Simulation summary

Q: What does transition-state theory on optB88-vdW//r²SCAN+rVV10 give for the reaction Ru(tmm)(CO)3 → C7H5O3Ru* + H* (by C-H scission; Ru(tmm)(CO)3 = tricarbonyl(trimethylenemethane)ruthenium) on clean Ru(0001) (A = 1.01 nm², P = 10 Pa) (remark: r2SCAN+rVV10 missed its lab check on sticking probabilities; assumes that the H is carried off; the adsorbed molecule has a nearly broken bond; with estimated vibrations)?
A: The log₁₀ of the net reaction rate per surface site (s⁻¹) at 150 °C, side reactions ignored is 4.2, the log₁₀ of the net reaction rate per surface site (s⁻¹) at 250 °C, side reactions ignored is 4.2, the log₁₀ of the net reaction rate per surface site (s⁻¹) at 350 °C, side reactions ignored is 4.1 and the log₁₀ of the net reaction rate per surface site (s⁻¹) at 450 °C, side reactions ignored is 4.1.

Task: estimate the transition-state theory on rev-vdW-DF2//r²SCAN+rVV10 result for the reaction N-H* + Ru(tmm)(CO)3 → N-Ru(CO)3(tmm·H)* (Ru(tmm)(CO)3 = tricarbonyl(trimethylenemethane)ruthenium) at a full inhibitor layer of trichloro(propyl)silane (bound by Si(nPr)Cl3 + H* → SiC3H7Cl2* + HCl; 2.6 per nm²) on a-Si<sub>3</sub>N<sub>4</sub> slab terminated by NH<sub>2</sub> (4.3 nm⁻²) and NH (4.3 nm⁻²) (A = 1.16 nm², P = 10 Pa) (remark: not checked against measurements; a higher saddle may lie on the way; from a constrained structure, not a true saddle; its edge-sharing tetrahedra may be unusually reactive; one patch of a glass that a learned potential made; the product can fall back, so it assumes a further step that takes 1 s; the slab has a lower form; with estimated vibrations).
Answer: log₁₀ of the net reaction rate per surface site (s⁻¹) at 150 °C, side reactions ignored -40.8, log₁₀ of the net reaction rate per surface site (s⁻¹) at 250 °C, side reactions ignored -35.6 and log₁₀ of the net reaction rate per surface site (s⁻¹) at 350 °C, side reactions ignored -32.0

Q: What does transition-state theory on optB88-vdW//r²SCAN+rVV10 give for the reaction HfCp(NMe2)3 → C11H22HfN3* + H* (by C-H scission; HfCp(NMe2)3 = (cyclopentadienyl)tris(dimethylamido)hafnium) at a full inhibitor layer of bis(dimethylamino)dimethylsilane (bound by SiMe2(NMe2)2 → SiC4H12N* + C2H6N*; 1.3 per nm²) on bare W(110) (1.48 nm² cell, gas at 10 Pa) (remark: not checked against measurements; assumes that the H is carried off; the inhibitors move aside, over an unknown barrier; with estimated vibrations)?
A: The log₁₀ of the net reaction rate per surface site (s⁻¹) at 150 °C, side reactions ignored is -13.7, the log₁₀ of the net reaction rate per surface site (s⁻¹) at 250 °C, side reactions ignored is -12.5 and the log₁₀ of the net reaction rate per surface site (s⁻¹) at 350 °C, side reactions ignored is -11.6.

Task: estimate the transition-state theory on optB88-vdW//r²SCAN+rVV10 result for the reaction [C11H19O2]* + Mo(CO)6 → [C11H19O2]Mo(CO)5* + CO at a full inhibitor layer of 2,2,6,6-tetramethyl-3,5-heptanedione (enol) (bound by Hthd + OH* → C11H19O2* + H2O; 1.4 per nm²) on amorphous SiO<sub>2</sub> with 4.1 OH per 100 Å² of surface (A = 1.45 nm², P = 10 Pa) (remark: not checked against measurements; an unconfirmed saddle; one patch of a glass that a learned potential made; the reference layer relaxed to a lower form; the slab has a lower form; with estimated vibrations).
Answer: log₁₀ of the net reaction rate per surface site (s⁻¹) at 150 °C, side reactions ignored -16.7, log₁₀ of the net reaction rate per surface site (s⁻¹) at 250 °C, side reactions ignored -13.6 and log₁₀ of the net reaction rate per surface site (s⁻¹) at 350 °C, side reactions ignored -11.4

Q: What does transition-state theory on optB88-vdW//r²SCAN+rVV10 give for the reaction O-H* + Hf(OtBu)4 → O-Hf(OtBu)3* + tBuOH (Hf(OtBu)4 = tetrakis(tert-butoxo)hafnium) at a full inhibitor layer of butanethiol (bound by BuSH + OH* → C4H9S* + H2O; 3.3 per nm²) on amorphous HfO2 with 6.7 OH per nm² (1.19 nm² cell, gas at 10 Pa) (remark: not checked against measurements; a surface atom is drawn up, over an unknown barrier; an unconfirmed saddle; crowded by its periodic images; one patch of a glass that a learned potential made; with estimated vibrations)?
A: The log₁₀ of the net reaction rate per surface site (s⁻¹) at 150 °C, side reactions ignored is -9.6, the log₁₀ of the net reaction rate per surface site (s⁻¹) at 250 °C, side reactions ignored is -8.9 and the log₁₀ of the net reaction rate per surface site (s⁻¹) at 350 °C, side reactions ignored is -8.7.

Q: What does transition-state theory on optB88-vdW//r²SCAN+rVV10 give for the reaction Mo(CO)6 → Mo(CO)5* + CO at a full inhibitor layer of 1-octanethiol (bound by OctSH + OH* → C8H17S* + H2O; 4.5 per nm²) on amorphous Al2O3 with 7.2 OH per nm² (1.11 nm² cell, gas at 10 Pa) (remark: not checked against measurements; from a constrained structure, not a true saddle; one patch of a glass that a learned potential made; the final products' energy is unknown; the slab has a lower form; with estimated vibrations)?
A: The log₁₀ of the net reaction rate per surface site (s⁻¹) at 150 °C, side reactions ignored is -50.0, the log₁₀ of the net reaction rate per surface site (s⁻¹) at 250 °C, side reactions ignored is -40.5 and the log₁₀ of the net reaction rate per surface site (s⁻¹) at 350 °C, side reactions ignored is -34.0.

Q: What does transition-state theory on r²SCAN+rVV10 give for the reaction O-[C3H9Si]* + Ru(EtCp)2 → O-Ru(EtCp)* + [C3H9Si]EtCp (Ru(EtCp)2 = bis(ethylcyclopentadienyl)ruthenium) at a full inhibitor layer of (dimethylamino)trimethylsilane (bound by SiMe3(NMe2) + H* → SiC3H9* + C2H7N; 3.0 per nm²), less one molecule per cell, on hydroxylated ZrO<sub>2</sub>(-111) in the monoclinic phase, with 4.5 bridging OH/nm² (A = 1.33 nm², P = 10 Pa) (remark: not checked against measurements; from a constrained structure, not a true saddle; the final products' energy is unknown; with estimated vibrations)?
A: The log₁₀ of the net reaction rate per surface site (s⁻¹) at 150 °C, side reactions ignored is -52.3, the log₁₀ of the net reaction rate per surface site (s⁻¹) at 250 °C, side reactions ignored is -42.7 and the log₁₀ of the net reaction rate per surface site (s⁻¹) at 350 °C, side reactions ignored is -36.1.

Q: What does transition-state theory on rev-vdW-DF2//r²SCAN+rVV10 give for the reaction Hf(NMe2)4 → C8H23HfN4* + H* (by C-H scission; Hf(NMe2)4 = tetrakis(dimethylamido)hafnium) on bare WC(0001), ending in W (A = 0.88 nm², P = 10 Pa) (remark: this method missed its lab check on sticking probabilities; crowded by its periodic images)?
A: The log₁₀ of the net reaction rate per surface site (s⁻¹) at 150 °C, side reactions ignored is 4.1, the log₁₀ of the net reaction rate per surface site (s⁻¹) at 250 °C, side reactions ignored is 4.1, the log₁₀ of the net reaction rate per surface site (s⁻¹) at 350 °C, side reactions ignored is 4.0 and the log₁₀ of the net reaction rate per surface site (s⁻¹) at 450 °C, side reactions ignored is 4.0.

Task: estimate the transition-state theory on r²SCAN+rVV10 result for the reaction HfCl4 → HfCl3* + Cl* at a full inhibitor layer of ethanol (bound by EtOH → C2H5O* + H*; 5.1 per nm²), less one molecule per cell, on clean (001) surface of C54-TiSi<sub>2</sub> (A = 1.57 nm², P = 10 Pa) (remark: not checked against measurements; from a constrained structure, not a true saddle; the inhibitors move aside, over an unknown barrier; the product can fall back, so it assumes a further step that takes 1 s; the slab has a lower form; with estimated vibrations).
Answer: log₁₀ of the net reaction rate per surface site (s⁻¹) at 150 °C, side reactions ignored -0.3, log₁₀ of the net reaction rate per surface site (s⁻¹) at 250 °C, side reactions ignored -2.9 and log₁₀ of the net reaction rate per surface site (s⁻¹) at 350 °C, side reactions ignored -4.6

Task: estimate the transition-state theory on optB88-vdW//r²SCAN+rVV10 result for the reaction O-H* + SiMe3(NMe2) → O-SiMe3* + HNMe2 (SiMe3(NMe2) = (dimethylamino)trimethylsilane) on GaN(0001) fully covered by OH and H<sub>2</sub>O in a 3:1 ratio, one per top Ga site (A = 1.05 nm², P = 10 Pa) (remark: r2SCAN+rVV10 missed its lab check on sticking probabilities; the polar slab has an unscreened field; the saddle may be that of another motion; the slab has a lower form; with estimated vibrations).
Answer: log₁₀ of the net reaction rate per surface site (s⁻¹) at 150 °C, side reactions ignored -13.8, log₁₀ of the net reaction rate per surface site (s⁻¹) at 250 °C, side reactions ignored -12.1, log₁₀ of the net reaction rate per surface site (s⁻¹) at 350 °C, side reactions ignored -10.9 and log₁₀ of the net reaction rate per surface site (s⁻¹) at 450 °C, side reactions ignored -10.1

Q: What does transition-state theory on optB88-vdW//r²SCAN+rVV10 give for the reaction Ru(tmm)(CO)3 → Ru(tmm)(CO)2* + CO* (Ru(tmm)(CO)3 = tricarbonyl(trimethylenemethane)ruthenium) at a full inhibitor layer of benzenethiol (bound by PhSH → C6H5S* + ½ H2; 5.4 per nm²) on bare Cu(111) (1.48 nm² cell, gas at 10 Pa) (remark: not checked against measurements; a surface atom is drawn up, over an unknown barrier; from a constrained structure, not a true saddle; the final products' energy is unknown; with estimated vibrations)?
A: The log₁₀ of the net reaction rate per surface site (s⁻¹) at 150 °C, side reactions ignored is -26.7, the log₁₀ of the net reaction rate per surface site (s⁻¹) at 250 °C, side reactions ignored is -21.7 and the log₁₀ of the net reaction rate per surface site (s⁻¹) at 350 °C, side reactions ignored is -18.3.

Q: What does transition-state theory on rev-vdW-DF2//r²SCAN+rVV10 give for the reaction MoO2Cl2 → MoO2Cl* + Cl* at a full inhibitor layer of HCOOH (bound by HCOOH → CHO2* + ½ H2; 5.6 per nm²) on bare TiN(100) surface (A = 1.78 nm², P = 10 Pa) (remark: not checked against measurements; from a constrained structure, not a true saddle; other bonds change too; the inhibitors move aside, over an unknown barrier; the product can fall back, so it assumes a further step that takes 1 s; with estimated vibrations)?
A: The log₁₀ of the net reaction rate per surface site (s⁻¹) at 250 °C, side reactions ignored is -17.4, the log₁₀ of the net reaction rate per surface site (s⁻¹) at 400 °C, side reactions ignored is -15.9 and the log₁₀ of the net reaction rate per surface site (s⁻¹) at 550 °C, side reactions ignored is -15.6.

Q: What does transition-state theory on rev-vdW-DF2//r²SCAN+rVV10 give for the reaction MoO2Cl2 → MoO2Cl* + Cl* at a full inhibitor layer of C6H6 (bound by C6H6 → C6H5* + ½ H2; 2.6 per nm²) on bare Mo(110) (1.54 nm² cell, gas at 10 Pa) (remark: not checked against measurements; from a constrained structure, not a true saddle; the inhibitors move aside, over an unknown barrier; the rate leaves out the wait in a deeper state, so may be far too fast; the top may be a constrained point on the way into the layer; with estimated vibrations)?
A: The log₁₀ of the net reaction rate per surface site (s⁻¹) at 250 °C, side reactions ignored is 4.0, the log₁₀ of the net reaction rate per surface site (s⁻¹) at 400 °C, side reactions ignored is 3.2 and the log₁₀ of the net reaction rate per surface site (s⁻¹) at 550 °C, side reactions ignored is 1.2.

Q: What does transition-state theory on optB88-vdW//r²SCAN+rVV10 give for the reaction MoCl4* + H2 → MoHCl3* + HCl on amorphous TiO<sub>2</sub> (4.1 OH per nm²) that has undergone O-H* + MoCl<sub>5</sub> → O-MoCl<sub>4</sub>* + HCl (A = 1.46 nm², P = 10 Pa) (remark: not checked against measurements; one patch of a glass that a learned potential made)?
A: The log₁₀ of the net reaction rate per surface site (s⁻¹) at 150 °C, side reactions ignored is -13.8, the log₁₀ of the net reaction rate per surface site (s⁻¹) at 250 °C, side reactions ignored is -10.1, the log₁₀ of the net reaction rate per surface site (s⁻¹) at 350 °C, side reactions ignored is -7.6 and the log₁₀ of the net reaction rate per surface site (s⁻¹) at 450 °C, side reactions ignored is -5.8.

Q: What does transition-state theory on rev-vdW-DF2//r²SCAN+rVV10 give for the reaction H2 → H* + H* on model native oxide of Mo: a-MoO<sub>3</sub>, 4.1 OH nm⁻² (A = 1.46 nm², P = 10 Pa) (remark: r2SCAN+rVV10 missed its lab check on barriers; one patch of a glass that a learned potential made; the product can fall back, so it assumes a further step that takes 1 s; with estimated vibrations)?
A: The log₁₀ of the net reaction rate per surface site (s⁻¹) at 150 °C, side reactions ignored is -24.6, the log₁₀ of the net reaction rate per surface site (s⁻¹) at 250 °C, side reactions ignored is -22.1, the log₁₀ of the net reaction rate per surface site (s⁻¹) at 350 °C, side reactions ignored is -20.4 and the log₁₀ of the net reaction rate per surface site (s⁻¹) at 450 °C, side reactions ignored is -19.2.

Task: estimate the transition-state theory on rev-vdW-DF2//r²SCAN+rVV10 result for the reaction Mo(NtBu)2(NMe2)* + H2 → MoH(NtBu)(NHtBu)(NMe2)* on AlN(0001), with NH2 on three in four of the top Al atoms and NH3 on the rest, carrying the product of N-H* + Mo(NtBu)2(NMe2)2 → N-Mo(NtBu)2(NMe2)* + HNMe2 (A = 1.00 nm², P = 10 Pa) (remark: not checked against measurements; the polar slab has an unscreened field; the precursor's own reaction is doubtful; the product can fall back, so it assumes a further step that takes 1 s; with estimated vibrations).
Answer: log₁₀ of the net reaction rate per surface site (s⁻¹) at 150 °C, side reactions ignored -20.4, log₁₀ of the net reaction rate per surface site (s⁻¹) at 250 °C, side reactions ignored -18.7, log₁₀ of the net reaction rate per surface site (s⁻¹) at 350 °C, side reactions ignored -17.6 and log₁₀ of the net reaction rate per surface site (s⁻¹) at 450 °C, side reactions ignored -16.8